DFT results

Within r²SCAN, Ta2Sb3As (space group P1) is found to have an average volume per atom of 21.5 Å3/atom. Within SevenNet-0 (machine-learned potential), Ga2PAs (space group P3m1) (+1% biaxial strain in the (0001) plane) is found to have an average volume per atom of 22.5 Å3/atom. Within r²SCAN, scandium sesquiselenide (Sc2Se3) (space group Immm, #71) is found to have an average volume per atom of 24.6 Å3/atom. Within r²SCAN, MgCd3S3Se (space group Cm, #8) is found to have an average volume per atom of 25.5 Å3/atom.